Calculated properties

triclinic C28H26N4O10S2 (P-1) was studied in r2SCAN+rVV10, where its volume equals 9 Å³ per atom.